Computed values

According to DFT (r2SCAN), Pb4SnS2Te3 (R-3m) has a cell length a of 4.441 Å, a unit-cell edge length c of 54.26 Å, a density of 7.495 g/cm³, an average distance from each atom to its closest neighbor of 3.116 Å and a closest atom–atom distance of 2.984 Å.
According to DFT (r2SCAN), a 2D form of ordered HfS1.5Se0.5 has an EA of 4.98 eV.
At the PBE+D3(BJ) level, orthorhombic BiNbSe4 (Pmn21) shows a density of 6.699 g/cm³, an average distance from each atom to its closest neighbor of 2.610 Å, a cell length a of 3.711 Å, a lattice constant b of 6.965 Å, a unit-cell edge length c of 11.85 Å and a nearest-neighbor distance averaged over Se atoms of 2.611 Å.
According to MACE-MPA-0+D3(BJ) (machine-learned potential), a (11-20)-oriented CuPt-ordered In0.5Al0.5P surface (8.0 Å slab) has a surface energy γ of 0.88 J/m2.
According to PET-MAD-S 1.6 (machine-learned potential), a (100)-oriented tetragonal SrCa2F6 surface (I4/mmm) (5.9 Å slab) has a surface energy γ of 0.74 J/m2.
At the DFT (PBEsol) level, rhombohedral TiAlO3 (R3c) shows a min. optical phonon freq. at Γ (imag. as negative) of 204.8 1/cm.
According to DFT (PBEsol), BeCo2Si (Fm-3m) has a cell length a of 5.325 Å.
At the DFT (PBE) level, a (010)-oriented monoclinic Ga3Sn surface (Cm) (5.2 Å slab) shows a surface energy γ of 0.37 J/m2.
At the DFT (LDA) level, a neutral O interstitial in simple cubic Ge (Pm-3m) (32-atom cell) shows a mean density of states in a window of roughly ±0.4 eV centred on E_F of 0.466 states/eV per atom.
According to RPBE, a (001)-oriented monoclinic RhSi surface (P21/c) (10.2 Å slab) has a workfunction of 4.48 eV.
According to DFT (r2SCAN), a neutral Sn vacancy defect (Vac_Sn) (site 2 of 4) in trigonal SnSi2 (P3m1) (36-atom supercell, Sn-rich conditions) has a defect formation energy of 2.88 eV.
According to optB88-vdW, a neutral Li vacancy defect (Vac_Li) in ferroelectric LiTaO3 (R3c) (simulation box of 40 atoms) has a total magnetic moment per cell of 0.999 Bohr magnetons and a maximum atom-resolved spin moment of 0.105 Bohr magnetons.
At the revTPSS level, a (111)-oriented diamond cubic Si surface (H-terminated 9.5 Å slab) shows an ionization energy of 4.92 eV.
According to DFT (PBE), the (100) surface of Mg2Zn3O5 (C2/m) (10.2 Å film) has an EA of 3.98 eV.
At the optB88-vdW level, neutral Al on the Ru site (Al_Ru) in tetragonal Ru2Al3 (I4/mmm) (simulation box of 25 atoms) shows a mean density of states in a window of roughly ±0.4 eV centred on E_F of 0.308 states/eV per atom.
Experimentally, YAlO3 (Pnma) has a static permittivity of 16 (298 K). According to DFT (LDA), rhombohedral YAlO3 (R-3c) has a low-frequency dielectric constant of 40.1.
According to DFT (PBE), the (100) surface of TaMoGe2Si2 (C2/m) (12.2 Å film) has a workfunction of 4.09 eV.
According to DFT (PBE), a neutral H vacancy (site 1 of 3) in Ba2H6CoO6 (P21/c) (30-atom cell) has an average outward displacement of the defect's nearest neighbors of 0.303 Å and a maximum host-atom displacement of 0.385 Å.
At the PBE0@PBE level, a (100)-oriented tetragonal ZrO2 surface (7.2 Å slab) shows an ionization energy of 7.61 eV.
According to DFT (PBE), a (010)-oriented monoclinic AgCuGeSe3 surface (Cm) (8.2 Å slab) has an average distance from each atom to its closest neighbor of 2.407 Å, a height difference between the highest and lowest nuclei in the film of 7.102 Å and a closest atom–atom distance of 2.332 Å.
At the PET-OMat-S (machine-learned potential) level, Zr substituting for Sc in ScCuSTe (Pmm2) (1 in 8) shows a substitutional energy of 0.88 eV.
According to DFT (r2SCAN), a neutral O vacancy defect (Vac_O) (site 4 of 5) in a sheet of Nb2O5 (simulation box of 28 atoms) (remark: doubtful) has an ionization energy of 5.11 eV.
At the DFT (r2SCAN) level, a (100)-oriented tetragonal ordered Sn0.5Ge0.5O2 surface (P-421m) (4.6 Å slab) shows a theoretical lowest direct bandgap of 3.267 eV.
At the DFT (LDA) level, an In atom occupying a Mg lattice site (In_Mg) (8-fold site) in rhombohedral ordered LiMg0.75Cd0.25 (R-3m) (1 in every 12 substituted) shows a mean density of states in a window of roughly ±0.4 eV centred on E_F of 0.354 states/eV per atom.
At the DFT (PBEsol) level, the (100) surface of Ti2V2CN (C2/m) (6.8 Å film) shows a mean density of states in a window of roughly ±0.2 eV centred on E_F of 0.829 states/eV per atom, a spin polarisation of the electronic states near the Fermi level of 12.58 % and a maximum atom-resolved spin moment of 0.812 Bohr magnetons.
According to DFT (PBEsol), a N atom occupying an O lattice site (N_O) (next to 2 Ge and 1 Hf) in orthorhombic HfGe2SiO8 (Cmmm) (12.5% N-doped) has a cell length a of 6.281 Å, a lattice constant b of 6.557 Å, a unit-cell edge length c of 5.866 Å, an average distance from the dopant site to its 3 nearest neighbors of 2.011 Å and a relative change in mean atomic volume of 3.255 %.
According to PET-OMat-S (machine-learned potential), a (101)-oriented tetragonal NiS surface (P42/mmc) (8.5 Å slab) has a surface energy γ of 0.69 J/m2.
At the DFT (PBE) level, the (11-20) surface of SnSiGe2 (R3m) (4.1 Å film, hydrogen-capped) shows an EA of 3.07 eV.
According to hybrid DFT (HSE06), the (001) surface of Cd3SSe2 (Immm) (11.8 Å film) has an ionization energy of 5.49 eV.
At the HSE06@PBE level, the (010) surface of AgBi2S3Br (P21/m) (10.0 Å film) shows a theoretical E_gap of 2.04 eV.
At the DFT (PBE) level, Zr3CuPd3Si2 (P-62m) (remark: doubtful: it includes the strain energy of another functional's geometry) shows an energy of mixing ΔE_mix (reference states: Zr3Cu4Si2 and Zr3Pd4Si2, both in space group P31m) of -54.92 meV atom⁻¹.
At the RPBE level, a neutral Cu interstitial defect (Cu_i) in orthorhombic Ba2ScTaO6 (Amm2) (simulation box of 30 atoms) (remark: doubtful) shows a total magnetic moment per cell of 0.111 Bohr magnetons and a maximum atom-resolved spin moment of 0.027 Bohr magnetons.